When rutile GeO2 (shear strain of +4.5% between the [001] and [110] directions) is calculated with GGA-PBEsol, the E_strain is 8.621 meV per atom and the shear stress component is 6.560 GPa. When monoclinic HfSnPtSe6 in Cm (at the lattice parameters of TiSnPtSe6) is calculated with evGW@r2SCAN, the calculated lowest direct bandgap is 1.813 eV.